rev-vdW-DF2 predicts that substitutional Sc on one Si site 1.9 Å below the Si-terminated NbSi$_{2}$(10$\bar{1}$2) surface has a Sc height above the topmost atoms of the clean surface of -1.88 Å, a displacement Δr of Sc from its nominal lattice site of 0.05 Å, a d$_{min}$(Sc–Si) of 2.69 Å, a d$_{min}$(Sc–Nb) of 2.72 Å, a net Bader charge of Sc of 1.19 e and a largest host-lattice atomic displacement u$_{max}$ of 0.49 Å.